Within DFT (r2SCAN), the (010) surface of MgInBr3 (space group Pnma) (5.9 Å film) is found to have an electron affinity χ of 2.76 eV.

A neutral cerium vacancy (V_{Ce}) in PtCeBa2O6 (space group Fm-3m) (40-atom cell) was studied in hybrid DFT (HSE06), where its calculated width of the largest electronic gap close to E_F equals 1.671 eV, its calculated electronic gap between occupied and empty levels equals 0.000 eV and its max. atomic spin moment m_s equals 0.401 μ_B.

Within Stillinger-Weber (force field), CdHg6SeTe6 (space group Imm2) is found to have a mean atomic volume of 32.8 A^3/atom.

A substitutional niobium impurity at the zirconium site (Nb_{Zr}) in RhZrBa2O6 (space group Fm-3m) (1 in 4) was studied in DFT (r2SCAN), where its energy of substitution equals 0.69 eV.

Within r²SCAN+SOC, Ga2AlN2As (space group P3m1) is found to have a density of electronic states g(E) within roughly 0.4 eV on either side of the Fermi level of 0.095 states/eV per atom.

A substitutional yttrium impurity at the strontium site (Y_{Sr}) in orthorhombic perovskite SnSrO3 (space group Pnma) (1 in 8) was studied in vdW-DF3-opt1 (remark: doubtful: it includes the strain energy of another functional's geometry), where its energy of substitution equals -0.84 eV.

Within DFT (r2SCAN), the (11-20) Al4Ni2RhIr surface (space group R-3m) (4.2 Å film) is found to have a calculated band gap of 0.00 eV.

A substitutional manganese impurity at the palladium site (Mn_{Pd}) in Pd2Nb (space group Immm) (5.56% Mn) was studied in EV93, where its density of electronic states g(E) within roughly 0.4 eV on either side of the Fermi level equals 0.672 states/eV per atom, its spin polarisation in the vicinity of the Fermi level equals -6.60 %, its net μ_spin per cell equals 3.385 μ_B and its max. atomic spin moment m_s equals 3.405 μ_B.

Within PET-MAD-S 1.6 (machine-learned potential), a neutral molybdenum vacancy (V_{Mo}) (site 3 of 4) in Mo7Ta (space group P4/mmm) (32-atom cell, Ta-rich) is found to have a formation energy of 3.02 eV.

A substitutional ruthenium impurity at the beryllium site (Ru_{Be}) in B3 BeSe (1 in 27) was studied in DFT (PBEsol), where its net μ_spin per cell equals 2 μ_B and its max. atomic spin moment m_s equals 1.077 μ_B.

the (001) HfGe surface (space group Fm-3m) (21.5 Å film) was studied in WC, where its density of electronic states g(E) within roughly 0.2 eV on either side of the Fermi level equals 0.221 states/eV per atom.

A substitutional sodium impurity at the hafnium site (Na_{Hf}) in ordered Hf0.5Ti0.5Al (space group P4/mmm) (1 in 8) was studied in hybrid DFT (HSE06), where its density of electronic states g(E) within roughly 0.4 eV on either side of the Fermi level equals 0.564 states/eV per atom.

Within DFT (PBEsol), Y2Fe2CSn2 (space group C2/m) is found to have a lattice parameter a of 11.06 Å, a cell length b of 4.055 Å, a unit-cell edge length c of 7.087 Å, a ρ_calc of 7.085 g/cm^3, an average distance from each atom to its closest neighbor of 2.205 Å and an angle β between the conventional lattice vectors a and c of 127.4 deg.

Ge substituting for O (next to 1 Zr) in Ruddlesden-Popper Ba2ZrO4 (space group I4/mmm) (1 in 20) was studied in vdW-DF2, where its net μ_spin per cell equals 2 μ_B and its max. atomic spin moment m_s equals 1.258 μ_B.

Ni4Pt8VTa3 (space group I222) was studied in r²SCAN+rVV10, where its magnetization M equals 0.07 Bohr magnetons per atom.

A neutral Au vacancy (site 1 of 3) in NiAu5Cu6 (space group Cmmm) (36-atom cell, from the pure elements) was studied in hybrid DFT (HSE06) (remark: doubtful: it includes the strain energy of another functional's geometry), where its formation energy equals 0.98 eV.

The (100) surface of Zr4N5 (space group I4/m) (10.8 Å film) was studied in DFT (PBEsol), where its density of electronic states g(E) within roughly 0.2 eV on either side of the Fermi level equals 0.156 states/eV per atom.

Within DFT (r2SCAN), Au2Ag6Li3 (space group C2/m) is found to have a formation energy from the elements of -0.23 eV per atom.

Within r²SCAN+SOC, the (100) surface of YRhAu2 (space group I4/mmm) (6.0 Å film) is found to have a surface energy per unit area of 1.73 J/m2.

Within MS0, Nb substituting for V (next to 4 Al, 1 Mn and 9 V) in V4MnAl (space group P4/mmm) (1 in 16) is found to have a density of electronic states g(E) within roughly 0.4 eV on either side of the Fermi level of 1.037 states/eV per atom.

CaCuZnAl (space group R3m) was studied in DFT (r2SCAN), where its density of electronic states g(E) within roughly 0.2 eV on either side of the Fermi level equals 0.387 states/eV per atom and its average electron speed at the Fermi level equals 7.122 10⁵ m/s.

the (110) L21 GaCu2Sc surface (4.3 Å film) was studied in r²SCAN+SOC, where its surface energy per unit area equals 1.42 J/m2.

K2Rb2HClBr2 (space group P2/m) was studied in rSCAN, where its calculated band gap equals 3.98 eV.

Within DFT (PBEsol), the (010) MnKF4 surface (space group P21/c) (11.5 Å film) is found to have a max. atomic spin moment m_s of 3.321 μ_B.